Computed values

When oxygen interstitial (O_i) in amorphous In-Zn oxide with In:Zn = 1:1 (at a site where it rests at charge 0 as a peroxide ion, with O bonded to Zn at 2.04 Å, In at 2.19 Å, In at 2.21 Å, and O bonded to Zn at 2.16 Å, In at 2.23 Å) is calculated with HSE06 (relaxed in HSE06) (remark: a learned potential made the glass; not checked against measurements, and a related check on crystals missed; one site in one model), the (0/-) acceptor level below the conduction band is 0.54 eV, the (-/2-) double acceptor level below the conduction band is 0.70 eV, the (0/2-) transition level above the valence band is 1.39 eV, the (0/-) acceptor level above the valence band is 1.47 eV and the (-/2-) double acceptor level above the valence band is 1.32 eV.